DFT results

1. KSrBi₂O₆ (potassium strontium bismuth oxide) (I4̄2m, No. 121): DFT (r2SCAN) bulk modulus 118 GPa
2. Zr₂NbSi₂ (zirconium niobium silicide) (P4/mbm, No. 127): DFT (r2SCAN) bulk modulus 159 GPa
3. hexagonal Bi₂Ge₂Te₅ (P3̄m1, No. 164): r²SCAN+D4 bulk modulus 31 GPa
4. BaAl₂Ti₂O₈ (barium aluminum titanium oxide) (P3̄, No. 147): DFT (r2SCAN) bulk modulus 77 GPa
5. tetragonal zircon bismuth vanadate: DFT (r2SCAN) bulk modulus 125 GPa; vs lab value: BiVO4 (C2/c): bulk modulus 150 GPa
6. YSc2 (R-3m): DFT (r2SCAN) bulk modulus 48 GPa
7. Ti₄N₅ (titanium nitride) (C2/m, No. 12): DFT (r2SCAN) bulk modulus 246 GPa
8. TaCoB₂ (tantalum cobalt boride) (Pnma, No. 62): DFT-PBEsol bulk modulus 316 GPa
9. Tm₃S₄ (thulium sulfide) (Cmmm, No. 65): r²SCAN+rVV10 bulk modulus 78 GPa
10. Ni₃In₇ intermetallic (Im3̄m, No. 229): DFT (r2SCAN) bulk modulus 88 GPa
11. Ca₂Pt₃Sn₅ intermetallic (Cmc2₁, No. 36): DFT (r2SCAN) bulk modulus 92 GPa
12. La₃Ni₂Ga₃ intermetallic (Cmcm, No. 63): DFT (r2SCAN) bulk modulus 63 GPa
13. Ca₃MgTe₄ (calcium magnesium telluride) (Cmmm, No. 65): DFT (r2SCAN) bulk modulus 42 GPa
14. yttrium gallium garnet (Y₃Ga₅O₁₂) (Ia3̄d, No. 230): DFT (r2SCAN) bulk modulus 176 GPa; vs lab value: bulk modulus 175 GPa (garnet, single crystal, from measured elastic constants, Brillouin scattering)
15. strontium fluorovanadate (Sr₅V₃O₁₂F) (P6₃/m, No. 176): DFT (r2SCAN) bulk modulus 76 GPa
16. Rb₃Ag₃P₂ (rubidium silver phosphide) (R3̄m, No. 166): r²SCAN+rVV10 bulk modulus 28 GPa
17. Sc₃PtAl₃Si₂ (scandium platinum aluminum silicide) (P6̄2m, No. 189): DFT (r2SCAN) bulk modulus 119 GPa
18. Cu₂CdSiTe₂Se₂ (C2, No. 5): r²SCAN+rVV10 bulk modulus 63 GPa
19. NaAgPdSe₂ (sodium silver palladium selenide) (Cmc2₁, No. 36): r²SCAN+rVV10 bulk modulus 55 GPa
20. YNiO3 (Pnma): DFT (r2SCAN) bulk modulus 198 GPa
21. dinickel silicide (Ni₂Si) (P6̄2m, No. 189): DFT (r2SCAN) bulk modulus 216 GPa; vs lab value: Ni2Si (orthorhombic Pbnm, Pnma): bulk modulus 147 GPa (x-ray diffraction)
22. wurtzite zinc oxide: DFT (r2SCAN) bulk modulus 150 GPa; vs lab value: bulk modulus 139.4 GPa (zincite, polycrystal, 298 K, adiabatic, 99% dense, ultrasonic interferometry)
23. hexagonal lanthanum oxysulfide (P3̄m1, No. 164): r²SCAN+rVV10 bulk modulus 108 GPa
24. KGaSb₄ (potassium gallium antimonide) (Pnma, No. 62): r²SCAN+rVV10 bulk modulus 26 GPa